When the reaction F* + Hf(NEtMe)4 → NEtMe* + HfF(NEtMe)3 (Hf(NEtMe)4 = tetrakis(ethylmethylamido)hafnium) on amorphous SiO2 slab terminated by 4.1 F per nm² (in-plane cell area 1.45 nm²) is calculated with r²SCAN+rVV10 (remark: one patch of a glass that a learned potential made; the slab has a lower form), the Hf-F distance at the transition state (a bond that the reaction forms) is 2.08 Å, the N-Si distance at the transition state (a bond that the reaction forms) is 1.79 Å, the F-Si distance at the transition state (a bond that the reaction breaks) is 2.15 Å, the Hf-N distance at the transition state (a bond that the reaction breaks) is 2.52 Å, the lower bound on the transition state's imaginary frequency is 49 cm-1 and the zero-point correction to the transition-state energy (relative to the separated reactants) is 0.13 eV.